{"formula": "WMo3S2Te6", "sg": "Pmm2", "xc": "DFT-HSE06", "calculated largest spacing between adjacent energy levels near the Fermi level [eV]": 0.938, "calculated ε(lowest unoccupied) − ε(highest occupied) [eV]": 0.938}
{"formula": "orthorhombic AlZnLa", "sg": "Pnma, orthorhombic", "case": "neutral Al vacancy (VAl), 24 atoms per supercell", "xc": "vdW-DF3-opt1", "average DOS within approximately ±0.4 eV of the Fermi level [states/eV per atom]": 0.681}
{"formula": "orthorhombic Ni₃Pt₃Ge₄", "sg": "Amm2, orthorhombic", "case": "neutral Ni vacancy (VNi) (9-fold site), 30 atoms per supercell", "xc": "DFT-r2SCAN", "average DOS within approximately ±0.4 eV of the Fermi level [states/eV per atom]": 0.397}
{"formula": "Ag5Cu2", "sg": "C2/m", "case": "(100) surface, 14.2 Å film", "xc": "DFT-PBEsol", "specific surface energy [J/m²]": 1.3}
{"formula": "monoclinic HfSbSe₄", "sg": "C2/m, monoclinic", "xc": "DFT-r2SCAN", "average DOS within approximately ±0.2 eV of the Fermi level [states/eV per atom]": 0.311}
{"formula": "tetragonal Zr₈Si", "sg": "I4/mmm, tetragonal", "xc": "DFT-r2SCAN", "V/N [Å^3/atom]": 22}
{"formula": "orthorhombic NiPd₂CoFe₂Mn₂", "sg": "Fmmm, orthorhombic", "xc": "HISS", "net magnetic moment μ [Bohr magnetons per atom]": 2.2}
{"formula": "orthorhombic Cu₂GeS₃", "sg": "Imm2, orthorhombic", "case": "substitutional Bi on the S site (BiS) (next to 2 Cu and 2 Ge), 1-in-15 replacement", "xc": "DFT-r2SCAN", "cell parameter a [Å]": 3.788, "cell length b [Å]": 11.16, "c lattice constant [Å]": 5.359, "average of the 4 shortest interatomic distances from the doping site [Å]": 2.650, "relative change in volume per atom [%]": 3.192}